monolayer SnS2 on HfN(100) was studied in r2SCAN+rVV10 with HSE06 band edges (remark: the sheet didn't stay whole; this method failed a lab check: a barrier's change between two contacts, against spectra), where its Schottky barrier Φn equals 0.267 eV and its Schottky barrier Φp equals 2.20 eV.